DFT results

Compound	Space group	System	Functional	Remark	Density of broken bonds [per nm²]	Longitudinal elastic stiffness along the plane's normal [GPa]
cadmium metal (Cd)	P63/mmc, #194	cleavage along the (0001) plane, split where the atomic layer spacing is 2.90 Å	DFT-r2SCAN	-	39.5	41
Sc	P63/mmc	cleavage on the (10-10) plane, cut between atomic planes 1.92 Å apart	DFT-r2SCAN	a lower, probably false magnetic state was set aside	34.7	99